Computed values

a free-standing (001) film of 6 cation layers cut from polar orthorhombic (Pca21) Hf0.5Zr0.5O2, polar axis c, Hf and Zr in alternate planes, with 2 H2O taken up on each face per 26 Å² cell, faces named by its polarization as cut by r2SCAN+rVV10 (remark: not checked against measurements; the film left that phase as it relaxed, and what it became depends on the search) → excess stress per surface in the direction of the 5.04 Å cell edge (positive values tensile) -6.34 N/m, excess in-plane normal force per unit width per face perpendicular to the 5.04 Å cell edge (positive in tension) -7.22 N/m, magnitude of the excess shear stress per face along the 5.04 Å cell edge 0.10 N/m